{"compound": "hexagonal CsDySe₂", "space_group": "P6₃/mmc", "method": "r2SCAN+rVV10", "V/N [Å3/atom]": 32}